transition-state theory on r²SCAN+rVV10 gives the reaction Si-Si + H2 → Si-H + H-Si of one molecule with one Si-Si bond in H$_{12}$Si$_{108}$ model of a-Si:H with 10% H (for one 2.44 Å bond taken as typical, between an attacked Si with 4 Si nearest neighbours and a leaving Si with 4, at 99°, 107° and 132° to the bond) (remark: not checked against measurements; a learned potential made the glass; other bonds change too; some cells of the glass have a lower form; may be several orders of magnitude too high; the highest of 4 saddles; rough, as the saddle's unstable mode wasn't resolved; no tunnelling or back reaction) a log10 of the number of reactions per bond per second at 25 °C when equilibrated with the gas at 1 bar of -32.6. transition-state theory on r²SCAN+rVV10 gives the reaction Al-O + H2O → Al-OH + H-O of one molecule with one Al-O bond in non-crystalline Al$_3$O$_3$N (cleavage of one typical 1.72 Å bond between the attacked Al (bonded to 3 O, 1 N) and O (bonded to 3 Al, at 109° and 144° to the cleaved bond)) (remark: not checked against measurements; a learned potential made the glass; other bonds change too; may be several orders of magnitude too high; the search is unsure in glasses with a metal; rough, as the saddle's unstable mode wasn't resolved; the attacked bond doesn't fully break; includes a lasting rearrangement of the glass; no tunnelling or back reaction) a log10 of the number of reactions per bond per second at 25 °C when equilibrated with the gas at 1 bar of -20.1. transition-state theory on r²SCAN+rVV10 gives the reaction Si-O + H2O → Si-OH + H-O of one molecule with one Si-O bond in non-crystalline HfSiO$_4$ (for cleavage of an individual 1.59 Å Si–O bond chosen for a low-lying transition state, target Si bearing 4 O, departing O shared by 1 Si and 1 Hf, bridging angle 117°) (remark: not checked against measurements; a learned potential made the glass; other bonds change too; may be several orders of magnitude too high; the search is unsure in glasses with a metal; the attacked bond doesn't fully break; no tunnelling or back reaction) a log10 of the number of reactions per bond per second at 25 °C when equilibrated with the gas at 1 bar of -10.1. transition-state theory on r²SCAN+rVV10 gives the reaction Si-N + HBr → Si-Br + H-N of one molecule with one Si-N bond in amorphous Si$_{36}$N$_{22}$C$_{28}$H$_{54}$ (SiCN:H, [H] = 39 at.%) (one reaction site chosen for a low transition state: 1.76 Å bond, attacked Si with 1 H, 1 N and 2 C nearest neighbors, leaving N 3-fold coordinated by Si at 112° and 128° to the bond) (remark: not checked against measurements; the glass is a bond-switching model; may be several orders of magnitude too high; rough, as the saddle's unstable mode wasn't resolved; a higher saddle may lie on the way; no tunnelling or back reaction) a log10 of the number of reactions per bond per second at 25 °C when equilibrated with the gas at 1 bar of -0.9. transition-state theory on r²SCAN+rVV10 gives the reaction P-O + NH3 → P-NH2 + H-O of one molecule with one P-O bond in Si$_{28}$B$_6$P$_4$O$_{75}$ glass (a borophosphosilicate with Si, B and P in the atomic proportions 14:3:2) (for cleavage of one typical 1.57 Å bond between the P under attack (bound to 4 O) and the departing O (bound to 1 P and 1 Si, bond angle 138°)) (remark: not checked against measurements; the glass is a bond-switching model; other bonds change too; may be several orders of magnitude too high; the highest of 2 saddles; the H passes by way of another atom; a higher saddle may lie on the way; no tunnelling or back reaction) a log10 of the number of reactions per bond per second at 25 °C when equilibrated with the gas at 1 bar of -19.0. transition-state theory on r²SCAN+rVV10 predicts that the reaction Si-C + H2O → Si-OH + H-C of one molecule with one Si-C bond in a-SiBCN containing 8 at.% H (Si$_{28}$B$_{24}$N$_{54}$C$_8$H$_{10}$ cell) (at one Si–C bond (1.82 Å) chosen for its low-lying transition state, where the attacked Si has 3 N and 1 C neighbors and the leaving C has 1 B and 2 Si, at 106° and 133° to the bond) (remark: not checked against measurements; the glass is a bond-switching model; other bonds change too; this glass's gap and easiest reactions may be those of defects; may be several orders of magnitude too high; the attacked bond doesn't fully break; counted from a lower form of the glass; no tunnelling or back reaction) has a log10 of the number of reactions per bond per second at 25 °C when equilibrated with the gas at 1 bar of 1.9. transition-state theory on r²SCAN+rVV10 predicts that the reaction Si-Si + NH3 → Si-NH2 + H-Si of one molecule with one Si-Si bond in a-SiOₓ (x = 1.5, Si$_{44}$O$_{66}$ model) (one typical site, d(Si–Si) = 2.33 Å, attacked Si bound to 3 O + 1 Si, leaving Si to 1 O + 3 Si, ∠(attacked–leaving–neighbor) = 104°, 108°, 114°) (remark: not checked against measurements; the glass is a bond-switching model; other bonds change too; may be several orders of magnitude too high; the highest of 2 saddles; no tunnelling or back reaction) has a log10 of the number of reactions per bond per second at 25 °C when equilibrated with the gas at 1 bar of -35.2. transition-state theory on r²SCAN+rVV10 predicts that the reaction Al-O + H2 → Al-H + H-O of one molecule with one Al-O bond in non-crystalline Al$_2$O$_3$ (one site selected for a low-lying transition state and product, d(Al–O) = 1.83 Å, ∠Al–O–Al = 118° and 148° involving this bond, attacked Al with 5 O neighbors, leaving O with 3 Al) (remark: not checked against measurements; a learned potential made the glass; other bonds change too; may be several orders of magnitude too high; the search is unsure in glasses with a metal; includes a lasting rearrangement of the glass; no tunnelling or back reaction) has a log10 of the number of reactions per bond per second at 25 °C when equilibrated with the gas at 1 bar of -4.1. transition-state theory on r²SCAN+rVV10 predicts that the reaction Si-O + H2O → Si-OH + H-O of one molecule with one Si-O bond in non-crystalline Si$_2$N$_2$O (one typical bond, r = 1.64 Å, θ(Si–O–Si) = 114°, nearest neighbors of attacked Si: 1 O and 3 N, of leaving O: 2 Si) (remark: not checked against measurements; a learned potential made the glass; other bonds change too; the attacked bond doesn't fully break; no tunnelling or back reaction) has a log10 of the number of reactions per bond per second at 400 °C when equilibrated with the gas at 1 bar of -10.5 and a log10 of the number of reactions per bond per second at 900 °C when equilibrated with the gas at 1 bar of -4.0. transition-state theory on r²SCAN+rVV10 predicts that the reaction Si-N + H2O → Si-OH + H-N of one molecule with one Si-N bond in non-crystalline Hf$_2$Si$_2$O$_5$N$_2$ (for one typical Si–N bond of length 1.7 Å, Si bound to 2 O and 2 N, departing N bound to 3 Si, Si–N–Si angles of 122° and 123° to this bond) (remark: not checked against measurements; a learned potential made the glass; other bonds change too; the search is unsure in glasses with a metal; the highest of 2 saddles; rough, as the saddle's unstable mode wasn't resolved; the attacked bond doesn't fully break; a higher saddle may lie on the way; no tunnelling or back reaction) has a log10 of the number of reactions per bond per second at 400 °C when equilibrated with the gas at 1 bar of -7.8 and a log10 of the number of reactions per bond per second at 900 °C when equilibrated with the gas at 1 bar of -0.6. transition-state theory on r²SCAN+rVV10 predicts that the reaction Ta-O + H2O → Ta-OH + H-O of one molecule with one Ta-O bond in non-crystalline Ta$_2$O$_5$ (scission of a representative 1.81 Å bond, with 5 O around the attacked tantalum and 2 Ta subtending 141° at the leaving oxygen) (remark: not checked against measurements; a learned potential made the glass; other bonds change too; may be several orders of magnitude too high; the search is unsure in glasses with a metal; the attacked bond doesn't fully break; no tunnelling or back reaction) has a log10 of the number of reactions per bond per second at 25 °C when equilibrated with the gas at 1 bar of -10.9.